Fr2KYI6 [Fm-3m], on the lattice of Fr2KYBr6 by DFT (r2SCAN) => frequency of the lowest Γ-point optical mode (negative values denote imaginary frequencies) -30.96 1/cm, ⟨ε∞⟩ 3.703, static refractive index n(0) averaged over directions 1.924, birefringence n∥ − n⊥ relative to the optic axis 0.000
infinite-layer LaNiO2, -1.6% biaxial strain in the (001) plane by PET-OMat-S (machine-learned potential) => frequency of the lowest Γ-point optical mode (negative values denote imaginary frequencies) -76.58 1/cm
Hf2AlC [R3m] by SevenNet-0 (machine-learned potential) => frequency of the lowest Γ-point optical mode (negative values denote imaginary frequencies) 120.3 1/cm
ordered Sr0.5Ca0.5TiN2 [P4mm] by PET-OMat-S (machine-learned potential) => frequency of the lowest Γ-point optical mode (negative values denote imaginary frequencies) 105.9 1/cm
CaPbF6 [Fm-3m], at 4 GPa by DFT-PBEsol => frequency of the lowest Γ-point optical mode (negative values denote imaginary frequencies) -81.64 1/cm, ⟨ε∞⟩ 2.098, static refractive index n(0) averaged over directions 1.448, birefringence n∥ − n⊥ relative to the optic axis 0.000
RbCO3 [R-3c] by PET-OMat-S (machine-learned potential) => frequency of the lowest Γ-point optical mode (negative values denote imaginary frequencies) 46.35 1/cm
Fr2MoCuI6 [Fm-3m], at 0.5 GPa by hybrid DFT (HSE06) (remark: not the ground state) => frequency of the lowest Γ-point optical mode (negative values denote imaginary frequencies) -33.66 1/cm
CdSnO3 [P21/m] by WC => frequency of the lowest Γ-point optical mode (negative values denote imaginary frequencies) 52.06 1/cm